DFT results

Q: What does PBEsol give for the point defect Mo_Ta (site 1 of 4) in Ti3Ta4SiC4 (#156) (substitution level 1/16)?
A: The substitutional energy is 0.33 eV.

Task: estimate the HSE06 result for the neutral point defect V_Mn (site 2 of 2) in RuMn3S6 (#148) (30-atom simulation cell) (remark: not the ground state).
Answer: density of states N(E) averaged over approximately EF ± 0.4 eV 0.264 states/eV per atom, spin polarisation in the vicinity of the Fermi level 77.17 %, M_tot per cell 26 Bohr magnetons and maximum atom-resolved spin moment 3.623 Bohr magnetons